First-principles data

DD-PBE0 on HSE06 geometries run on alpha-quartz SiO2 (space group P3221), C on Si's site next to a vacancy of Si, charge -3, spin 1/2, about C1 symmetry, nucleus: Si with 4 O at 1.60 to 1.62 Å, part of the defect, 4.0 Å from the atom with the most spin (remark: HSE06, which gave the structure, may spread the hole too far; the isotropic part lacks core polarization) finished: ²⁹Si a_iso = 0.02 MHz, ²⁹Si anisotropic HFCC A_aniso (A∥ = A_iso + 2A_aniso) = -0.21 MHz
PBEsol on HSE06 geometries run on diamond cubic silicon, Ta interstitial, charge +1, spin 1, about C3v symmetry, nucleus: Si with 4 Si at 2.34 to 2.35 Å, 4.54 Å from the atom with the most spin, mean of 6 alike (remark: the ground state is unsure; sensitive to the k-mesh; the isotropic part lacks core polarization) finished: ²⁹Si a_iso = -7.02 MHz, ²⁹Si anisotropic HFCC A_aniso (A∥ = A_iso + 2A_aniso) = -0.20 MHz
PBEsol on HSE06 geometries run on 4H-silicon carbide, Fe incorporated on the Si sublattice, 4H polytype, charge -2, spin 2, on the hexagonal site of Si, about Cs symmetry, nucleus: Si with 4 C at 1.82 to 1.91 Å, 3.07 Å from the atom with the most spin, mean of 3 alike (remark: sensitive to the k-mesh; the isotropic part lacks core polarization) finished: ²⁹Si a_iso = -8.08 MHz, ²⁹Si anisotropic HFCC A_aniso (A∥ = A_iso + 2A_aniso) = -0.55 MHz
r2SCAN on HSE06 geometries run on beta-silicon nitride (space group P6_3/m), N vacancy next to Mg incorporated on the Si sublattice, charge -2, spin 1/2, on the N site with 3 Si at a mean 1.73 Å, about Cs symmetry, nucleus: Si with 3 N at 1.77 to 1.78 Å, 2.95 Å from the atom with the most spin (remark: the isotropic part lacks core polarization) finished: ²⁹Si a_iso = -717 MHz, ²⁹Si anisotropic HFCC A_aniso (A∥ = A_iso + 2A_aniso) = -33.5 MHz
PBEsol on HSE06 geometries run on disilicon dinitride oxide (Si2N2O) (space group Cmc2_1), H interstitial next to the N vacancy, charge +1, spin 1/2, about C1 symmetry, nucleus: Si with 1 H at 1.55 Å, 1 O at 1.59 Å and 2 N at 1.69 to 1.71 Å, 3.52 Å from the atom with the most spin, mean of 2 alike (remark: this charge is never the stable one; the isotropic part lacks core polarization) finished: ²⁹Si a_iso = -196 MHz, ²⁹Si anisotropic HFCC A_aniso (A∥ = A_iso + 2A_aniso) = -17.5 MHz